| Formula | Theory | Remark | Result |
|---|---|---|---|
| free-standing Janus MoSSe ML (2H) containing Ta at one Mo site | hybrid DFT (HSE06) | such sites, shapes and spins missed their lab check | nearest-neighbor Ta–S distance in charge state -1 2.43 angstrom; Bader charge of the Ta atom in charge state -1 1.78 e |
| free-standing 2H-MoS₂ monolayer containing Ta_Mo beside V_S | hybrid DFT (HSE06) | such sites, shapes and spins missed their lab check | nearest-neighbor Ta–S distance in charge state +1 2.37 angstrom; Bader charge of the Ta atom in charge state +1 1.78 e; total magnetic moment (spin only) in charge state 0 1 μB; nearest-neighbor Ta–S distance in charge state 0 2.40 angstrom; Bader charge of the Ta atom in charge state 0 1.77 e; total magnetic moment (spin only) in charge state -1 0.0 μB |